First-principles data

Formula & Case & Theory & Remark & Activation barrier (from the adsorbed state) [eV] & Transition-state energy (relative to the separated reactants) [eV] & Reverse barrier (from the adsorbed products) [eV] & Overall barrier (largest rise from any state to a later one, desorption included) [eV] \\
\hline
(2×1)-reconstructed Si(100) carrying one H on every dimer atom & etch step (*Si)2(*SiH)SiH + HF(g) + H2O(g) → (*Si)2(*SiH)SiF + H2(g) + H2O(g) (HF replacing H, with H2O as the proton's relay), cell area 1.18 nm² & RPBE//r²SCAN+rVV10 & r2SCAN+rVV10 missed its lab check on barriers & 1.04 & 1.10 & 1.88 & 1.10 \\